SCAN run on gallium phosphide Ga13P2 (space group R-3m, No. 166) finished: density of electronic states g(E) within roughly 0.4 eV on either side of the Fermi level = 0.372 states/eV per atom
TM run on AlB2-type B2W finished: density of electronic states g(E) within roughly 0.2 eV on either side of the Fermi level = 0.450 states/eV per atom, average electron speed at the Fermi level = 7.530 10⁵ m/s
r2SCAN run on Rh8Cu intermetallic (space group I4/mmm, No. 139) finished: atomic volume = 13.6 Å3/atom
HSE06 run on rubidium plutonium chloride Rb2PuCl6 (space group P-3m1, No. 164) finished: harmonic mean of the directional hole effective masses = 2.467 m_0, max. atomic spin moment ms = 3.978 μB
WC run on C3Ge2 (space group R3m, No. 160), pressurized to 2 GPa finished: density of electronic states g(E) within roughly 0.2 eV on either side of the Fermi level = 0.141 states/eV per atom
r2SCAN run on sodium copper zirconium selenide NaCuZrSe3 (space group Cmcm, No. 63) finished: atomic volume = 22.1 Å3/atom
r2SCAN run on SiSn (space group P-3m1, No. 164) finished: lowest optical-branch frequency at the BZ center (negative for an imaginary mode) = 45.90 cm^-1
HSE06 run on strontium gallium arsenide Sr3Ga2As4 (space group C2/c, No. 15), biaxial ε∥ = -1.6%, (100) plane finished: a = 13.70 Å, length of lattice vector b = 10.36 Å, lattice constant c = 6.719 Å, volumetric mass density = 4.890 g/cm^3, ⟨dNN⟩ = 2.667 Å, shortest bond length from Ga to its first coordination sphere = 2.458 Å [expt.: unstrained Sr3Ga2As4 (C2/c): density 4.847 g/cm³ (single crystal, 200 K, calculated from X-ray cell)]
r2SCAN+D3(BJ) run on BrI (space group Cmcm, No. 63), under biaxial strain of -3% in the (001) plane, other dimensions fixed finished: me* = 0.63 m_0
r2SCAN run on bismuth sulfide Bi2S3 (space group P31c, No. 159) (remark: doubtful) finished: harmonic mean of the directional hole effective masses = 1.111 m_0
r2SCAN run on palladium silicide Pd5Si2 (space group C2/c, No. 15), pressurized to 4 GPa finished: a = 12.79 Å, length of lattice vector b = 5.842 Å, lattice constant c = 5.446 Å, volumetric mass density = 9.683 g/cm^3, ⟨dNN⟩ = 2.356 Å, shortest bond length from Si to its first coordination sphere = 2.348 Å
HISS run on Cd3Zn8 intermetallic (space group C2/m, No. 12), lattice parameters set to Au3Zn8 values finished: density of electronic states g(E) within roughly 0.4 eV on either side of the Fermi level = 0.255 states/eV per atom